Within r2SCAN+rVV10, ZrSSe stacked AbC CaB on a ZrS2 layer, its Se side down and S side up (Se-Zr-S) (sites lettered from the bottom, anions in capitals, strained to a common lattice) (remark: not checked against measurements) is found to have a stacking energy relative to AbC AbC of 78.14 meV per unit cell, an interlayer spacing d (between the facing atomic planes) of 3.638 Å and an out-of-plane potential difference (top minus bottom, in vacuum) of 73.1 mV.
Within r2SCAN with half a core hole, an O atom (neighbours Ga at 1.95 Å (which has 4 O), Zn at 2.05 Å (4 O), Ga at 2.14 Å (3 O), Ga at 2.19 Å (5 O); 2.92 Å from the defect) at an O vacancy (charge 0; the missing O was bonded to 2 Ga and 1 Zn; nearest metals Ga at 1.5 Å, Ga at 1.8 Å, Ga at 3.2 Å, Zn at 3.3 Å and Zn at 3.4 Å) in amorphous 1:1:2 indium-gallium-zinc oxide (1 eV broadening, energy scale calibrated to ZnO's measured peak) (remark: not checked against measurements; a learned potential made the glass; includes a lasting rearrangement of the glass) is found to have a σ_peak (O K-edge absorption, 1st of 4 peaks) of 1.63 Mb, an O K-edge absorption cross section at the 2nd of 4 peaks of 0.87 Mb, an O K-edge absorption cross section at the 3rd of 4 peaks of 0.58 Mb and a σ_abs at the 4th of 4 O K-edge maxima of 0.48 Mb.